When a bilayer of GaSe-type Ga2SSe (S-Ga-Ga-Se from the bottom) on H-MoTe2 in AbA AccA stacking (site letters run upward, cations lowercase and anions uppercase, layers constrained to equal in-plane lattice constants) is calculated with rev-vdW-DF2 (remark: not checked against measurements), the out-of-plane potential difference (top minus bottom, in vacuum) is 258.2 mV.

When Sb on Zr's site in amorphous Ru50Zr50 (mean over sites) is calculated with r2SCAN (remark: not checked against measurements; a learned potential made the glass; only 1 site gave a value), the substitution energy relative to bulk Sb and bulk Zr is 0.65 eV.

We ran RPBE at r2SCAN's lattice on a Zr dopant on a Hf site complexed with a N dopant on an O site in ferroelectric orthorhombic HfO2 (defect charge +3, O site with CN = 3, C1 point symmetry) and found that its average N–O bond length over 2 bonds to the defect N is 1.461 Å.

We ran transition-state theory with Eckart tunneling on ωB97M-V//ωB97X-D3(BJ) on the gas-phase ligand exchange SiH(N(CH3)2)3 + Al(CH3)3 → SiH(CH3)(N(CH3)2)2 + Al(N(CH3)2)(CH3)2 (remark: not checked against measurements; a lower saddle may exist) and found that its log10 of the ratio of reaction rate to collision rate at 100 °C in the high-pressure limit is -12.0, its log10 of the ratio of reaction rate to collision rate at 200 °C in the high-pressure limit is -11.0, its log10 of the ratio of reaction rate to collision rate at 300 °C in the high-pressure limit is -10.3 and its log10 of the ratio of reaction rate to collision rate at 400 °C in the high-pressure limit is -9.7.

We ran r2SCAN+rVV10 on the reaction C2H5* + H* → C2H6(g) (recombinative desorption) at two top atoms that face each other across a trough (In-C2H5 and N-H) on otherwise uncovered (10-10) surface of InN (1.61 nm² surface cell) (remark: this method missed its lab check on barriers) and found that its energy barrier measured from the start of the path is 1.60 eV and its activation energy of the reverse reaction starting from the adsorbed products is 0.74 eV.

We ran HSE06 on r2SCAN geometries on an In atom (bonded to 5 O; 3.97 Å from the defect) at an O vacancy holding two H (charge 0; as two H on metals; the missing O was bonded to 4 In; nearest metals In at 2.1 Å, In at 2.2 Å, In at 2.5 Å, In at 2.5 Å and Ga at 3.6 Å) in amorphous 3:1:2 indium-gallium-zinc oxide (remark: such values missed their lab check, which had only other elements; a learned potential made the glass) and found that its C_Q(¹¹⁵In) is -224 MHz.

When a C atom (in C11H19O2; bonded to 3 H and C; one of 6 alike) of reacted 2,2,6,6-tetramethyl-3,5-heptanedione (enol) (split into C11H19O2 (on Zr) and H (on O)) on hydroxylated monoclinic ZrO2(-111), with 4.5 bridging OH per nm² (coverage 0.56 per nm²) is calculated with PBEsol ΔSCF on r2SCAN+rVV10 geometries (remark: not checked against measurements; other products may be lower), the core-level C 1s binding-energy shift (relative to C bonded to 3 H and C in gaseous Hthd, a mean over 6 such atoms) is -0.89 eV.

We ran RPBE on substitutional Al on an Mo site at the coincidence interface between tetragonal MoSi2(110) and O-terminated α-quartz SiO2(0001) (area per solute 1.59 nm², supercell with 9:7 surface cells, rotation angle 19°, in-plane strains in SiO2 of 4.4% and 4%) (remark: the same calculation in r2SCAN missed its lab check; an idealized interface, with no sites tried inside the SiO2; the partner has distorted; the conductor would break within itself first; the fracture surfaces are metastable; the bare oxygen-rich face may have a lower form) and found that its Δ(2γ_int) per solute atom in the Rice-Wang model, solute on the MoSi2 fracture surface (negative = embrittling) is -0.37 eV.

We ran LC-ωPBE-D3(BJ)/SMD//B3LYP-D4 on the aqueous cleavage of the Si-O bond of Si-OH at a bridgehead of the cage Si(OSiH2O)3SiH (a cluster model of SiO2) by OH⁻ (3 additional explicit water molecules, 1 M etchant, associative mechanism) (remark: this method missed its lab check) and found that its complexation free energy at 25 °C (reactant complex minus separated reactants) is -11.6 kJ mol⁻¹, its ΔG‡(TS1) vs. separated reactants (Si–O formation + H transfer, 25 °C) is 53.2 kJ mol⁻¹, its Gibbs free energy of the intermediate (adduct) relative to the separated reactants at 25 °C is 7.5 kJ mol⁻¹, its Gibbs energy of the Si–O cleavage transition state (TS2) at 25 °C measured from the reactants at infinite separation is 58.1 kJ mol⁻¹ and its Gibbs free energy change from the separated reactants to the product complex at 25 °C is -12.3 kJ mol⁻¹.

We ran PBE0-D3(BJ)//ωB97X-D3(BJ) on the gas-phase abstraction Cu(P(CH3)3)(acac) + H → Cu(P(CH2)(CH3)2)(acac) + H2 (acac: acetylacetonate) (remark: the same calculation in ωB97M-V missed its lab check on transition metals' reaction enthalpies) and found that its H(products) − H(reactants) at 298 K is -16.6 kJ mol⁻¹.

We ran r2SCAN on the Ta-H pair (Ta on Mo's site and interstitial H) in Mo (Im-3m) (108-site supercell, 2.85 Å apart, sharing 2 host neighbours, H beside 4 Mo) (remark: not checked against measurements) and found that its binding energy of the complex (positive if association is favoured) is 0.050 eV.

When rutile TiO2 with 2 Al for Ti and 1 Mo for Ti in 16 formula units (lowest arrangement found, stress-free, space group Cm, the ideal rutile cell's axes a ≤ b) is calculated with PBEsol (remark: the same calculation in PBEsol on the r2SCAN+rVV10 structure missed its lab check), the a-axis high-frequency permittivity ε∞ is 6.76, the ε∞ along b is 6.76 and the ε^∞_cc is 8.04.

We ran ωB97M-V/SMD//B3LYP-D4 on aqueous Al-As scission with HCl as the etching species (Al(OH)2(H2O)-AsH2 cluster for AlAs) (explicit solvation by 3 further H2O, 1 mol/L etchant with its constituents already together, a pathway other than the lowest identified, initiated by coordination of the new group to the metal) (remark: this method missed its lab check; the metal has fewer neighbors than in many solids, so may react far more easily than its film; the metal may hold too few waters; ωB97M-V's barriers on metals are below measured ones) and found that its Gibbs free energy of activation ΔG‡ at 25 °C for the greatest climb from the reactants or any previously reached minimum is 52.9 kJ mol⁻¹.

When the HF2⁻-mediated aqueous cleavage, with NH4⁺, of the Si-Si bond of SiF-Si at a cage corner, in a ten-atom silicon cluster model capped with H mimicking a (111) face (reactants plus 3 explicit H2O, preformed etchant complex conc. 1 M, associative mechanism) is calculated with PBE0-D3(BJ)/SMD//B3LYP-D4 (remark: this method missed its lab check), the Gibbs free energy of activation ΔG‡ at 25 °C for the greatest climb from the reactants or any previously reached minimum is 93.5 kJ mol⁻¹ and the base-10 logarithm of the per-bond Eyring rate in s⁻¹ at 25 °C and a pre-associated etchant concentration of 1 mol L⁻¹ is -3.6.

When the reaction Rh(MeCp)(chd)(g) + 53/2 N2O(g) → Rh(s) + 12 CO2(g) + 5 H2(g) + 53/2 N2(g) + 5/2 H2O(g) (chd: 1,3-cyclohexadiene) is calculated with ωB97M(2) with measured sublimation enthalpies (remark: the same calculation in ωB97M-V missed its lab check), the 298 K reaction enthalpy is -79.49 eV.

When perovskite SrZrO3 with 1 Cd for Sr in 8 formula units (stress-free, space group Pm, pseudocubic axes a ≤ b ≤ c) is calculated with PBEsol on r2SCAN+rVV10 geometries (remark: not checked against measurements), the mean Born dynamical charge of zirconium in the a direction is 5.87 e, the avg. Zr Born effective charge (BEC, bb component) is 6.00 e, the average Born effective charge of Zr along the c axis is 5.90 e, the mean Born dynamical charge of oxygen in the a direction is -2.77 e, the avg. O Born effective charge (BEC, bb component) is -2.86 e and the average Born effective charge of O along the c axis is -2.79 e.

When an additional atom of germanium in RhSi (Pnma) (occupying a Si site after displacing its Si atom) is calculated with r2SCAN, the partial charge on germanium from Bader analysis is 0.27 e, the Ge site moment, m(Ge) is 0 Bohr magnetons, the defect relaxation volume is 17.9 Å³, the shortest germanium-silicon distance is 2.39 Å and the shortest germanium-rhodium distance is 2.40 Å.

We ran r2SCAN on S at an interstitial site in Mo2C (Pbcn) (S kicks out one C and occupies its site, H2S and H2 partial pressures of 1 bar each, neglecting compound formation) (remark: not checked against measurements; the lowest interstitial has a host atom off its site, which may take a high barrier to reach; in the undisturbed crystal it would dissolve less, bind to vacancies more strongly and perhaps move faster) and found that its base-10 logarithm of the solid solubility of sulfur at 100 °C in atoms per matrix atom is -45.6, its base-10 logarithm of the solid solubility of sulfur at 400 °C in atoms per matrix atom is -26.5 and its base-10 logarithm of the solid solubility of sulfur at 800 °C in atoms per matrix atom is -17.5.

When silicon substituting for hafnium near the interface of amorphous HfO2 on amorphous InGaZn4O7 (7-coordinated site (all O) in amorphous HfO2, 1.0 Å away from interface 1) is calculated with HISS (remark: one site in one model; shallow levels aren't counted; includes a wider rearrangement of the stack), the stable charge q between the valence and conduction band edges of a-InGaZn4O7 is 0.00 e.

When antipolar orthorhombic (Pbca) HfO2 with Ce on 12.5% of the cation sites (clamped to the polar phase's (001) plane at -2% biaxial strain, in its own lowest orientation, one quasi-random Hf28Ce4O64 cell) is calculated with HSE06 on r2SCAN+rVV10 geometries (remark: not checked against measurements), the energy relative to the polar orthorhombic Pca2_1 film is -40.4 meV per formula unit.

We ran PW6B95-D3(BJ) on a saddle from the learned potential OrbMol-v2 on the formation of Ir(SiH3)(PF3)4 from IrH(PF3)4 and SiH2 via gas-phase insertion (remark: not checked against measurements; DFT didn't confirm this saddle) and found that its electronic energy change from the separated reactants to the transition structure on the singlet potential energy surface is 24.7 kJ mol⁻¹.

When zinc substituting for aluminum near the interface of amorphous Al2O3 on amorphous InGaZnO4 (0.9 Å into the amorphous Al2O3 from interface 1, at a site bonded to 4 O, Fermi level at the VBM of amorphous InGaZnO4, against hcp Zn and fcc Al) is calculated with r2SCAN (remark: one site in one model; not checked against measurements), the formation energy, charge state -1 is 6.22 eV.

When N-doped Σ9 (114)[1-10] symmetric tilt grain boundary in bcc W (solute coverage of one atom per 0.85 nm²) is calculated with r2SCAN (remark: not checked against measurements), the surface binding energy of the solute relative to an interstitial site in bulk W, negative for binding, at the most stable site on either fracture surface is -4.00 eV.

We ran HSE06 on Li at an interstitial site complexed with a Sn dopant on a Si site in alpha-quartz SiO2 (P3_221) (charge 0, spin 1/2, about C1 symmetry, nucleus: O with 1 Si at 1.60 Å, 1 Li at 1.83 Å and 1 Sn at 2.11 Å, 2.11 Å from the atom with the most spin) and found that its Fermi contact hyperfine coupling a_iso of ¹⁷O is -130 MHz, its ¹⁷O anisotropic HFCC A_aniso (A∥ = A_iso + 2A_aniso) is -26.5 MHz, its Voronoi spin population of the atom is 0.165 electrons, its integrated s spin density inside the atomic PAW sphere is 0.015 electrons and its spin-up minus spin-down p occupation in the atom's PAW sphere is 0.127 electrons.